DFT results

formula  space group  case  method  remark  result
SiC (silicon carbide)  F-43m, no. 216  tensile axis ∥ [111], all other σ$_{ij}$ = 0  r²SCAN  -  stiffness of the softest long-wavelength acoustic wave (at 12.5% tensile strain) 102.0 GPa
Cu (copper)  Fm-3m, no. 225  uniaxial strain ⊥ (100), zero transverse strain  r²SCAN  past the first instability in r2SCAN  stiffness of the softest long-wavelength acoustic wave (at 18% tensile strain) -4.5 GPa; stiffness of the softest long-wavelength acoustic wave (at 21% tensile strain) -6.9 GPa; stiffness of the softest long-wavelength acoustic wave (at 27% tensile strain) -10.1 GPa
InP  F-43m  under a constant hydrostatic pressure of 4 GPa, in tension along [111], other stresses relaxed, stress and strain counted from the hydrostatic state  r²SCAN  past the first instability in r2SCAN  stiffness of the softest long-wavelength acoustic wave (at 17.5% tensile strain) 10.7 GPa
Ta (tantalum)  Im-3m, no. 229  isotropic in-plane tensile strain, (111) orientation, out-of-plane lattice spacing optimized  r²SCAN  past the first instability in r2SCAN  stiffness of the softest long-wavelength acoustic wave (at 8% biaxial strain) 21.9 GPa; stiffness of the softest long-wavelength acoustic wave (at 12% biaxial strain) 13.6 GPa; stiffness of the softest long-wavelength acoustic wave (at 20% biaxial strain) -4.6 GPa